First-principles data

Formula & Symmetry & Case & Method & Remark & Result \\
\hline
Cu6PdRhN2 & P4/mmm, no. 123 & 1/1 SL & BLYP & doubtful & density of states within about 0.4 eV of the Fermi level 0.454 states/eV per atom \\
Rh2SiGe & Pmc21 & 1 + 1 superlattice & RPBE & - & density of states within about 0.4 eV of the Fermi level 0.381 states/eV per atom \\
Hf2CN & P-6m2, no. 187 & - & LDA & - & density of states within about 0.4 eV of the Fermi level 0.240 states/eV per atom \\
TaWC2 & P3m1, no. 156 & - & revPBE & - & density of states within about 0.4 eV of the Fermi level 0.596 states/eV per atom \\
PtPdSi2 & Pmc2_1, no. 26 & - & PBEsol & - & density of states within about 0.4 eV of the Fermi level 0.266 states/eV per atom \\
CoCu & P4/mmm & 3 + 3 superlattice & PBE & - & density of states within about 0.4 eV of the Fermi level 0.869 states/eV per atom; spin polarisation near the Fermi level -61.29 %; largest spin moment on one atom 1.652 μB; Drude plasma energy (mean over directions) 6.280 eV; Drude plasma energy (in the basal plane) 6.393 eV; Drude plasma energy (along c) 6.049 eV \\
AlAg & P4/mmm, no. 123 & 1/1 SL & PBE & - & density of states within about 0.4 eV of the Fermi level 0.366 states/eV per atom; Drude plasma energy (mean over directions) 8.456 eV; Drude plasma energy (in the basal plane) 8.473 eV; Drude plasma energy (along c) 8.421 eV; resistivity times mean free path, ρλ (mean over directions) 8.201 10⁻¹⁶ Ω m²; resistivity times mean free path, ρλ (in the basal plane) 8.019 10⁻¹⁶ Ω m² \\
NbMo3 & P4/mmm, no. 123 & - & optB88-vdW & - & density of states within about 0.4 eV of the Fermi level 0.584 states/eV per atom; shear modulus (Hill average) 102.6 GPa; Young's modulus (Hill average) 268.9 GPa; elastic constant C11 425.3 GPa; elastic constant C12 144.7 GPa; elastic constant C13 142.8 GPa \\
CoNiB2 & Amm2, no. 38 & - & LDA & - & density of states within about 0.4 eV of the Fermi level 0.462 states/eV per atom \\
WVSeSTe2 & P3m1 & 2 + 2 superlattice & LDA & - & density of states within about 0.4 eV of the Fermi level 0.424 states/eV per atom; spin polarisation near the Fermi level -16.05 %; largest spin moment on one atom 0.596 μB \\
AuAgInSn & Pmm2, no. 25 & 1/1 SL & PBEsol & - & density of states within about 0.4 eV of the Fermi level 0.337 states/eV per atom \\
FeCo2BSn & P4/mmm, no. 123 & - & PBE & - & density of states within about 0.4 eV of the Fermi level 0.860 states/eV per atom; spin polarisation near the Fermi level -19.33 %; largest spin moment on one atom 0.850 μB \\